DFT results

We ran HSE06 on orthorhombic Al<sub>4</sub>AsSb<sub>3</sub> in Fmm2 and found that its volume is 28 A^3/atom.

When MnFeIn in Pnma is calculated with PBEsol, the formation energy per atom is 0.3 eV per atom.

We ran optB88-vdW on rhombohedral Lu<sub>2</sub>TeS in R3m (remark: without LO-TO splitting) and found that its ω<sub>max</sub>(Γ) is 294 cm^-1.

We ran PBEsol on Pd8AuGe2 in C2/m (+3% biaxial strain in the (001) plane, other dimensions held) (remark: doubtful: two programs disagree under PBEsol) and found that its strain-induced change in total energy is 27.80 meV atom⁻¹.